DFT results

r2SCAN+rVV10 gives BaZnBi2(1 0 3) [I4/mmm] (Bi-terminated, with Ba beneath) a WF of 3.57 eV. r2SCAN meta-GGA predicts that Y2Mo2C3(1 0 0) [C2/m] (Y-terminated, with Mo beneath) has a WF of 3.88 eV. r2SCAN meta-GGA gives ScNi4Sn(1 1 1) [F-43m] (terminated by 3 Ni, with Sc beneath) a WF of 4.85 eV. r2SCAN meta-GGA gives Zr4N(1 1 0) [Cmce] (terminated by 2 Zr, with N beneath) a WF of 3.07 eV. r2SCAN meta-GGA gives SrMgAu2Ga(1 0 1) [I-4m2] (terminated by half a layer of Sr, with Mg beneath) a WF of 2.89 eV. r2SCAN meta-GGA predicts that the (001) surface of SrMgIn3 [I-4m2] (ending in half a plane of Sr over In) has a WF of 2.96 eV. r2SCAN meta-GGA predicts that CaBe13(1 1 1) [Fm-3c] (terminated by half a layer of Be, with 3 Be and Be beneath) has a WF of 4.52 eV. r2SCAN meta-GGA gives LaMg11Ag(1 1 0) [C2/m] (Mg-terminated, with Mg and Mg3Ag beneath) a WF of 3.60 eV.